DFT results

| compound | symmetry | method | ΔH_mix relative to InAs (F-43m) and InSb (F-43m) [meV/atom] |
|---|---|---|---|
| In4SbAs3 | P-43m | DFT (r2SCAN) | 19.69 |